Calculated properties

Formula & System & Theory & Remark & Result \\
\hline
perovskite-structured GdScO₃ & (001) epitaxial film at a biaxial misfit strain of -1%, P21/m phase & GGA-PBEsol & not checked against measurements & strain energy relative to the stress-free cell 12.3 meV per formula unit; mean in-plane stress (positive if tensile) -3.1 GPa \\
TiO₂:Y (rutile, 2 Y_Ti + 1 V_O in 8 f.u.) & lowest arrangement found, (110) film clamped to the lattice of SnO2, space group Imm2 & LDA & not checked against measurements; for one orientation of the dopants & strain energy relative to the stress-free cell 33.8 meV per formula unit; mean in-plane stress (positive if tensile) 7.5 GPa; strain imposed on the film's plane through the basal lattice constant (positive if tensile) 0.61 %; strain imposed on the film's plane through lattice constant c (positive if tensile) 2.96 % \\